Calculated properties

Formula	Symmetry	System	Method	Result
orthorhombic Ta2AsP	Imm2	-	GGA-PBEsol	lowest optical phonon at the zone centre (negative if imaginary) 131.1 cm⁻¹
monoclinic Zn2HgSbI3	Pm	-	PET-OMAD-S (machine-learned potential)	lowest optical phonon at the zone centre (negative if imaginary) 21.89 cm⁻¹
monoclinic BaSr4N2Te2	C2/m	-	GGA-PBEsol	lowest optical phonon at the zone centre (negative if imaginary) 52.23 cm⁻¹
CIN	R3m	at 4 GPa	PET-MAD-S 1.6+D3(BJ) (machine-learned potential)	lowest optical phonon at the zone centre (negative if imaginary) 161.0 cm⁻¹
orthorhombic Bi2SO6	Ccce	-	GGA-PBEsol	lowest optical phonon at the zone centre (negative if imaginary) 43.54 cm⁻¹; mean electronic relative permittivity 5.260; long-wavelength refractive index (mean over directions) 2.293
tetragonal Hg2SnGeP4	I-4	-	r²SCAN	lowest optical phonon at the zone centre (negative if imaginary) 37.78 cm⁻¹
cubic V7Ge	Pm-3	-	r²SCAN	lowest optical phonon at the zone centre (negative if imaginary) 145.6 cm⁻¹
rhombohedral CsRb2Au3P2	R-3m	-	GGA-PBEsol	lowest optical phonon at the zone centre (negative if imaginary) 39.75 cm⁻¹